With PBEsol ΔSCF on r2SCAN+rVV10 geometries, we obtain for a surface W atom (bonded to 10 W, and to Si of the adsorbate; level with the adsorbate-free surface's top heavy atom) beside reacted SiH2 (split into Si (on W) and 2 × H (on W)) on clean (110) surface of tungsten (at a coverage of 0.88/nm²) (remark: its lab check passed, but had no case like this; other products may be lower) a core-level W 4f7/2 binding energy (from the Fermi level, calibrated to one measured line) of 31.06 eV and a core-level W 4f7/2 binding-energy shift (relative to the substrate's own line) of -0.34 eV.
With HSE06 on r2SCAN geometries, we obtain for an O atom (bonded to 2 In and 1 Ga at 1.83 to 2.11 Å) in In-Ga-Zn oxide (amorphous, 1:4:1 metal atomic ratio) (quenched sample no. 6, free of defects) (remark: such values missed their lab check; a learned potential made the glass) a quadrupole coupling C_Q of ¹⁷O of 4.92 MHz.